RPBE on rescaled rev-vdW-DF2 geometries predicts that one As atom filling a single Ti vacancy 5.1 Å beneath the Si/Ti-terminated (210) facet of TiSi (axes b < c < a) (remark: the same calculation in rev-vdW-DF2 missed its lab check on pure metals) has a ΔE$_{sub}$ (As from AsH$_3$(g) − 3/2 H$_2$(g), Ti to Ti(s)) of 3.46 eV.
transition-state theory on rev-vdW-DF2//r2SCAN+rVV10 predicts that the reaction OH* + N2H4 → NHNH2* + H2O (surface group's replacement) on hydroxylated wurtzite ZnO(0001) with 5.6 bridging OH/nm² (1.08 nm² cell) (remark: not checked against measurements; a more strongly bound state lies off this path; the polar slab has an unscreened field; the product isn't quite the equation's; the products lie above the transition state) has a log10 of the rate constant in s⁻¹ from the adsorbed state at 100 °C of 10.9, a log10 of the rate constant in s⁻¹ from the adsorbed state at 200 °C of 11.2, a log10 of the rate constant in s⁻¹ from the adsorbed state at 300 °C of 11.4 and a log10 of the rate constant in s⁻¹ from the adsorbed state at 400 °C of 11.5.
r2SCAN gives Hf$_{0.5}$Zr$_{0.5}$O$_2$:Mg,Nb (6.25 and 12.5 cat%, respectively) in the monoclinic P21/c phase (stress-free, one quasi-random Hf13Zr13Nb4Mg2O64 cell) (remark: not checked against measurements) an energy above the polar orthorhombic phase (Pca2_1) of -67.4 meV per formula unit.
LAK on r2SCAN geometries predicts that a Ga atom (bonded to 4 O; 3.77 Å from the defect) at an O vacancy holding one H (charge -1; as H on metal; the missing O was bonded to 2 Ga and 1 Zn; nearest metals Ga at 1.2 Å, Ga at 1.7 Å, Zn at 2.7 Å, Ga at 3.5 Å and Zn at 3.6 Å) in gallium zinc oxide (amorphous, 1 Ga per 1 Zn) (remark: such values missed their lab check; a learned potential made the glass; metals trap two of the electrons) has a ⁷¹Ga quadrupolar coupling constant C_Q of 12.2 MHz.
optB88-vdW//rev-vdW-DF2 predicts that cyclo[C(CH$_2$)CHCHCHCH]_ad + O_ad → cyclo[C(CH)CHCHCHCH]_ad + OH_ad on the (100) surface of Ir (remark: the same calculation in rev-vdW-DF2 missed its lab check) has a reaction barrier referenced to the separately adsorbed reactants of 1.32 eV.
HSE06 on r2SCAN+rVV10 geometries gives vacancy-compensated La-doped ZrO$_2$ (monoclinic, P21/c) with 6.25% La on cation sites and 1.56% vacancies on O sites (clamped to the polar phase's (001) plane at -3% biaxial strain, in its own lowest orientation, one quasi-random Zr30La2O63 cell) (remark: not checked against measurements) an E$_{HOMO}$ − E$_{HOMO}$(polar Pca2_1 film), anion-aligned of -0.05 eV and a CBM relative to the polar Pca21 film's CBM, anion-aligned of -0.09 eV.
r2SCAN-D4//ωB97X-D3(BJ) predicts that the gas-phase dissociative ionization e⁻ + ScCl2(NHtBu) → ScCl2⁺ + NHtBu + 2 e⁻ (remark: not checked against measurements) has a thermochemical threshold at 0 K of 11.06 eV.
r2SCAN+rVV10 gives the reaction GeH4(g) → GeH3* + H* (dissociative adsorption; GeH3 goes to the N atom and H to the Al atom) at two bonded surface atoms (bare Al and bare N) on pristine AlN(11$\bar{2}$0) (1.07 nm² cell) (remark: charges from the smooth valence density) a net charge on the reacting N atom from Bader analysis of the transition state of -2.23 e, a net charge on the reacting Al atom from Bader analysis of the transition state of 2.37 e, a net charge on the reacting Ge atom from Bader analysis of the transition state of 1.48 e and a net charge on the reacting H atom from Bader analysis of the transition state of -0.51 e.
binary-encounter-Bethe (BEB) theory on G0W0 levels//ωB97X-D3(BJ) gives gaseous AsH2Ph (name: phenylarsine) (remark: not checked against measurements) an electron-impact ionisation rate coefficient for Maxwellian electrons at kT = 2 eV of 7e-16 m³/s, an electron-impact ionisation rate coefficient for Maxwellian electrons at kT = 3 eV of 5.1e-15 m³/s, an electron-impact ionisation rate coefficient for Maxwellian electrons at kT = 5 eV of 3e-14 m³/s and an electron-impact ionisation rate coefficient for Maxwellian electrons at kT = 10 eV of 1.4e-13 m³/s.
rev-vdW-DF2 gives the reaction Ni(tmeda)Cl2* → NiCl2* + tmeda* on Al/Ni-terminated NiAl(110) precovered with 5.5 C2H5 per nm² (1.64 nm² cell, tmeda: tetramethylethylenediamine) (remark: this method missed its lab check on clean surfaces' barriers; the layer has a lower arrangement that the search missed; the search may have missed a lower arrangement of the layer; the clean surface's value is doubtful; DFT didn't follow the whole path; it binds differently on the clean surface) a transition-state energy relative to that on the clean surface, both referenced to the gas phase of 0.92 eV.
binary-encounter-Bethe (BEB) theory on G0W0 levels//ωB97X-D3(BJ) gives gaseous BEt (name: ethylboron) (remark: not checked against measurements) a total electron-impact ionization cross section at 10 eV of 0.274 Å², a total electron-impact ionization cross section at 12 eV of 0.694 Å², a total electron-impact ionization cross section at 15 eV of 1.45 Å², a total electron-impact ionization cross section at 20 eV of 3.27 Å², a total electron-impact ionization cross section at 30 eV of 5.88 Å² and a total electron-impact ionization cross section at 50 eV of 7.85 Å².
HSE06 ΔSCF on r2SCAN+rVV10 geometries predicts that a surface Zr atom (bonded to 6 O, and to N of the adsorbate; 0.8 Å below the adsorbate-free surface's top heavy atom) beside reacted Ta(NtBu)(NEt2)3 (split into C12H29N3Ta (on O and Zr) and C4H10N (on Zr)) on clean monoclinic ZrO$_2$($\bar{1}$11) slab (coverage 0.56 per nm²) (remark: its lab check passed, but had no case like this; its calibration, in a metal, may not carry over; other products may be lower; less sure for a transition metal in a compound) has a binding energy E$_b$ of the zirconium 3d5/2 level with respect to the vacuum level of the surface without adsorbates (calibrated to one measured line) of 186.95 eV.
r2SCAN predicts that Ga diffusing by the vacancy mechanism in HfC (Fm$\bar{3}$m) (on C's site, paired with a vacancy of C) has a net Bader charge of the Ga atom in the transition state of -0.68 e, a μ(Ga) at the transition state of 0 Bohr magnetons, a defect relaxation volume in the saddle-point configuration of 18.7 Å^3, a d$_{min}$(Ga-C) at the TS of 2.00 Å and a d$_{min}$(Ga-Hf) at the TS of 2.50 Å.
rev-vdW-DF2 predicts that the band of the C-H stretch of CH bonded to two C and Ru (5 modes per cell) at the reacting site after the step N-H* + RuCp2 → N-Ru(C5H5)* + CpH on (0001) face of beta-Si$_3$N$_4$ carrying 6.0 NH$_2$ sites and 6.0 NH sites per nm² (1.5 nm² cell) (remark: such values missed their lab check in r2SCAN+rVV10; the product may have lower forms) has an ω$_{harm}$ (intensity-weighted mean) of 3117 1/cm.
HSE06 (partly with r2SCAN force constants) + T-matrix and Boltzmann transport predicts that $\mathrm{P_{i}}$ in cubic In$_2$O$_3$ (charge +5, no free-carrier scattering, 1e20 defects/cm³) (remark: the same calculation in r2SCAN missed its lab check on dopants that give free carriers; the defect's scattering is probably a little low; rough, as an atom is too loosely held to be harmonic) has a thermal conductivity (lattice part, 200 K) of 6.66 W/(m K), a thermal conductivity (lattice part, 400 K) of 4.56 W/(m K) and a thermal conductivity (lattice part, 600 K) of 3.69 W/(m K).
transition-state theory on rev-vdW-DF2//r2SCAN+rVV10 gives the reaction BH3(g) + Cl* → BH2* + HCl(g) (exchange with a surface group; the two bonds swap partners) at a surface Ge atom on Cl-covered Ge(111) (1.25 nm² cell) (remark: not checked against measurements) a log10 r (r in s⁻¹ per free site), from the gas phase at 1 Torr and 300 °C of -11.0, a log10 r (r in s⁻¹ per free site), from the gas phase at 1 Torr and 400 °C of -9.1 and a log10 r (r in s⁻¹ per free site), from the gas phase at 1 Torr and 500 °C of -7.6.